Calculated properties

We ran PET-OMat-S (machine-learned potential) on V3Cr3Ge2 (R32, No. 155) (remark: without LO-TO splitting) and found that its highest-frequency Γ mode without LO–TO splitting is 302 cm-1.
When BaPtBi3 (Pmn2_1, No. 31) is calculated with DFT-PBEsol (remark: without LO-TO splitting), the highest-frequency Γ mode without LO–TO splitting is 143 cm-1.
When Cu2ZrSTe2 (C2/m, No. 12) is calculated with DFT-PBEsol (remark: without LO-TO splitting), the highest-frequency Γ mode without LO–TO splitting is 308 cm-1.
When RuCu2Al6 (P-3m1) is calculated with PET-MAD-S 1.6 (machine-learned potential) (remark: without LO-TO splitting), the highest-frequency Γ mode without LO–TO splitting is 315 cm-1.
When Ti5NbZn6 (Immm) is calculated with MACE-MPA-0 (machine-learned potential) (remark: without LO-TO splitting), the highest-frequency Γ mode without LO–TO splitting is 244 cm-1.
When FeCo2Al8 (Immm, No. 71) is calculated with MACE-MPA-0 (machine-learned potential) (remark: not the ground state; without LO-TO splitting), the highest-frequency Γ mode without LO–TO splitting is 387 cm-1.
We ran EAM (force field) on Ag3Cu (R-3m, No. 166) (remark: without LO-TO splitting) and found that its highest-frequency Γ mode without LO–TO splitting is 240 cm-1.
We ran DFT-PBEsol on V4W3Mn (P4/mmm, No. 123) (remark: without LO-TO splitting) and found that its highest-frequency Γ mode without LO–TO splitting is 349 cm-1.
When MgCdSSe (P4/mmm, No. 123) is calculated with PET-OMAD-S (machine-learned potential) (remark: without LO-TO splitting), the highest-frequency Γ mode without LO–TO splitting is 232 cm-1.
We ran DFT-PBEsol on PdNiIn2Bi (P3m1, No. 156) (remark: without LO-TO splitting) and found that its highest-frequency Γ mode without LO–TO splitting is 170 cm-1.
When ScZrCoSi2 (C2/m, No. 12) is calculated with MACE-MPA-0 (machine-learned potential) (remark: without LO-TO splitting), the highest-frequency Γ mode without LO–TO splitting is 401 cm-1.
We ran PET-OMat-S (machine-learned potential) on ScHfN2 (R-3m, No. 166) (remark: without LO-TO splitting) and found that its highest-frequency Γ mode without LO–TO splitting is 572 cm-1.
When MoRu2Al (P4/mmm) is calculated with PET-OMat-S (machine-learned potential) (remark: without LO-TO splitting), the highest-frequency Γ mode without LO–TO splitting is 349 cm-1.
We ran PET-MAD-S 1.6 (machine-learned potential) on TaAu4 (I4/mmm, No. 139) (remark: without LO-TO splitting) and found that its highest-frequency Γ mode without LO–TO splitting is 158 cm-1.
We ran DFT-PBEsol on Rh4Cu (R-3m, No. 166) (remark: without LO-TO splitting) and found that its highest-frequency Γ mode without LO–TO splitting is 262 cm-1.
When ZrMoN (P4/nmm, No. 129) is calculated with PET-OMAD-S (machine-learned potential) (remark: without LO-TO splitting), the highest-frequency Γ mode without LO–TO splitting is 555 cm-1.